Computed values

We ran HSE06 hybrid DFT on a Sr_Ca center in α-ThSi2-type CaSi2 (1 of 18 replaced) (remark: doubtful: it includes the strain energy of another functional's geometry) and found that its substitution energy E_sub is 0.0 eV.
When a sheet of ZrBrCl is calculated with HSE06 hybrid DFT (remark: doubtful), the ionization potential (IP) is 4.3 eV.
When Sc2GeS (R-3m) is calculated with DFT (PBEsol), the E_f is -1.4 eV/atom.
When the (10-10) Ti3Ir2Ge3 surface (P-62m) (6.1 Å thick) is calculated with DFT (PBEsol), the work function is 4.5 eV.
When a Cu_Pd center (next to 3 Co and 9 Pd) in Co2PdNi (P3m1) (12.5% Cu substitution) is calculated with r2SCAN meta-GGA, the lattice constant a is 2.563 angstrom, the c lattice constant is 16.56 angstrom, the avg. dopant–NN distance (12 neighbors) is 2.636 angstrom and the relative change in mean atomic volume is -1.296 %.
When a H_i⁰ center in Fe13Ga9 (C2/m) (supercell size: 44 atoms) is calculated with r2SCAN meta-GGA, the electronic density of states near the Fermi level (within about 0.4 eV) is 0.476 states/eV per atom, the spin polarization P close to the Fermi level is -36.81 %, the net spin magnetic moment per cell is 64.62 μB and the max. atomic spin moment m_s is 2.794 μB.
We ran HISS on the (110) CrPd4 surface (I4/m) (8.6 Å thick) (remark: not the ground state; doubtful: it includes the strain energy of another functional's geometry) and found that its surface formation energy is 1.5 J m⁻².
When a Pt_Pd center in Cs2PdH2 (Pnnm) (1 of 6 replaced) is calculated with vdW-DF3-opt1 (remark: doubtful: it includes the strain energy of another functional's geometry), the substitution energy E_sub is -0.3 eV.
When a H_i⁰ center in Fe2Co5Ni5 (C2/m) (vs. pure elements, 36 atoms/cell) is calculated with vdW-DF-cx (remark: doubtful: it includes the strain energy of another functional's geometry), the ΔE_f is -0.1 eV.
When Rh2In5 (C2/m) is calculated with PET-OMat-S (machine-learned potential), the volume per atom is 21 Å³/atom.
When Al substituting for Zn (site 1 of 3) in Sr4Zn3Si (Pmm2) (1 in 12) is calculated with PET-OMat-S (machine-learned potential), the substitution energy E_sub is 0.2 eV.
When a thin (0001)-oriented layer of Zr2CuZn6 (thickness: approx. 11 Å, indexing: ordered cell) is calculated with DFT (PBEsol), the work function is 4.5 eV.